According to HSE06+D3, C₁₂H₁₀I₂ZnN₂O₄ (P1̄, No. 2) has a D_calc of 2.457 g cm⁻³, a mean distance to the closest neighbouring atom of 1.273 angstrom, a lattice parameter along the a axis of 4.007 angstrom, a b-axis lattice constant of 7.396 angstrom, a c of 13.25 angstrom and a mean I-site bond distance (CN = 5) of 2.949 angstrom. At the DFT-PBEsol level, LiZr₃C₂ (P6₃/mmc, No. 194) shows an atomic volume of 16.8 Å3/atom.